DFT results

## TmCd2 [P6/mmm, No. 191]
r2SCAN meta-GGA results
per-atom electron population of the occupied Tm(5d) states: 2.6
Tm 5d-band center vs. EF (occupied states): -1.82 eV
per-atom electron population of the occupied Cd(4d) states: 9.9
Cd 4d-band center vs. EF (occupied states): -9.11 eV